Simulation summary

| compound | space group | case | functional | density of states within about 0.2 eV of the Fermi level [states/eV per atom] |
|---|---|---|---|---|
| Rh2Pt3Cu2 | R3m | at 4 GPa | DFT-r2SCAN | 1.190 |
| Hf<sub>4</sub>Pd | I4/mmm | - | vdW-DF2 | 1.072 |